First-principles data

Formula, Symmetry, Case, experimental value, Theory, Result
Al4P2AsSb, Pmm2, -2% biaxial strain in the (010) plane, -, DFT (PBEsol), mean atomic volume 22 Å^3/atom
SnPb2S2Se, Imm2, "+2% uniaxial strain along [100], other dimensions held", -, DFT-LDA, computed E_gap 0.0 eV
scandium indium gallium oxide ScInGa2O6, R3, -, -, r2SCAN meta-GGA, CBM effective mass 0.31 m₀
Sc2GeSb2Se7, P-3m1, -, -, HSEsol, computed E_gap 0.7 eV
Al3NP2, I-4m2, -, -, PW91, wavenumber of the lowest-lying optical phonon at the Brillouin zone centre (negative if imaginary) 126.7 1/cm
hafnium telluride HfTe2, P-3m1, -, -, PBE+D3(BJ), DOS near EF (about ±0.2 eV) 0.297 states/eV per atom; Fermi velocity averaged over the Fermi surface 5.127 10⁵ m/s; basal-plane Drude plasma energy ħω_p 3.200 eV; ρ0λ averaged over transport directions 34.42 10⁻¹⁶ Ω m²; (ρλ)_ab 26.51 10⁻¹⁶ Ω m²; ρ0 × λ (∥ c) 85.20 10⁻¹⁶ Ω m²
Sn2CO6, C2, -, -, DFT-LDA, bulk elastic modulus 53 GPa
zirconium niobium tungsten nitride ZrNbW2N4, Pmm2, -0.5% biaxial strain in the (001) plane, -, r2SCAN meta-GGA, mean atomic volume 11 Å^3/atom
LiTiO2, P4/mmm, -, -, LDA+U, mean atomic volume 8 Å^3/atom
Si3Ge2Sn, P3m1, "+3.6% biaxial strain in the (0001) plane, other dimensions held", -, DFT-LDA, computed E_gap 0.0 eV
wurtzite HgTe, P63mc, started as wurtzite, HgTe (F-43m): formation enthalpy = -7.6 kcal/mol (298 K), optB88-vdW, ΔEf -0.2 eV atom⁻¹
portlandite (CaH2O2), -, -, -, rev-vdW-DF2, CBM effective mass 0.49 m₀
ordered AlP0.5As0.5, P3m1, -, -, r2SCAN meta-GGA, CBM effective mass 0.36 m₀
tantalum aluminum carbide Ta2Al3C4, P6_3/mmc, at 7.5 GPa, -, r2SCAN meta-GGA, computed E_gap 0.0 eV
titanium silicide TiSi, Cmmm, +1.5% biaxial strain in the (001) plane, -, r2SCAN meta-GGA, DOS near EF (about ±0.2 eV) 0.557 states/eV per atom; average in-plane stress (tensile positive) 2.925 GPa
τ-Co21Hf2B6, -, -, -, DFT (PBE), DOS near EF (about ±0.4 eV) 1.083 states/eV per atom; spin polarization near the Fermi level -45.85 %; maximum site-projected spin moment 1.661 Bohr magnetons